DFT results

r2SCAN gives PtRhTa2 (I4/mmm) a nearest-neighbour Ta–Pt distance of 2.82 Å and a nearest-neighbour Ta–Rh distance of 2.82 Å.
r2SCAN gives Al2CaPd2 (P4/nmm) a nearest-neighbour Pd–Al distance of 2.48 Å and a nearest-neighbour Ca–Pd distance of 3.29 Å.
r2SCAN+rVV10 predicts that C20H18 (C2) has a nearest-neighbour C–H distance of 1.08 Å and a closest C–C contact distance of 1.34 Å.
r2SCAN predicts that CuS5Sc6 (C2/m) has an average QTAIM atomic volume of Cu of 25.4 Å³, an average QTAIM atomic volume of Sc of 10.9 Å³ and an average QTAIM atomic volume of S of 24.7 Å³.